DFT results

With r2SCAN ΔSCF on HSE06 geometries, we obtain for a Si atom (bonded to 2 O at 1.61 to 1.62 Å and 2 Si at 2.30 to 2.33 Å; bonded to the added O; 1.1 Å into the Si from the interface) at interstitial O (charge 0; 0.7 Å into the Si from the interface) in a stack of SiO2 on Si(110) (remark: atoms' shifts narrowly missed their lab check; one small model of the interface; the frozen core made Si's shifts 12% too large in test molecules) a Si 2p core-level shift (CLS) referenced to the same atom in the defect-free cell of 0.49 eV.